Computed values

## ordered Hf0.5Zr0.5O2 (space group Pc, No. 7), Au at the Hf position (Au_{Hf}), total magnetic moment 1 μB for q = -2 and 0 μB for q = -3
DD-r2SCAN results
remark: it has rearranged away from the named sites; one vibration describes it poorly; the host also self-traps holes; such barriers missed their lab check, and real ones can be far lower
classical capture barrier from the configuration-coordinate curves (hole capture at charge -3): 2.16 eV
Marcus capture barrier (hole capture at charge -3): 0.69 eV

## wurtzite GaN (space group P63mc), Li on Ga's site next to O on N's site, net spin 1 μB at charge 0 and 0 μB at charge -1
HISS results
remark: such barriers missed their lab check, and real ones can be far lower
classical capture barrier from the configuration-coordinate curves (electron capture at charge 0): 1.10 eV
Marcus capture barrier (electron capture at charge 0): 1.12 eV
Marcus capture barrier (hole capture at charge -1): 0.02 eV